optB88-vdW//r2SCAN+rVV10 run on clean TiN(100) surface, bis(ethylcyclopentadienyl)ruthenium adsorbed on a full inhibitor layer of benzenethiol (bound by PhSH → C6H5S* + ½ H2; 2.8 per nm²), A = 1.78 nm² per cell (remark: not checked against measurements) finished: non-dissociative adsorption energy (negative if bound) = -1.00 eV
HSE06-D3(BJ)//r2SCAN+rVV10 run on a-SiO2 (4.1 OH/nm²), RuO4 adsorbed on a full inhibitor layer of trimethoxy(phenyl)silane (bound by SiPh(OMe)3 + H* → SiC8H11O2* + CH4O; 2.1 per nm²), less one molecule per cell,, A = 1.45 nm² per cell (remark: not checked against measurements; one patch of a glass that a learned potential made; the reference layer relaxed to a lower form; the slab has a lower form) finished: non-dissociative adsorption energy (negative if bound) = -0.67 eV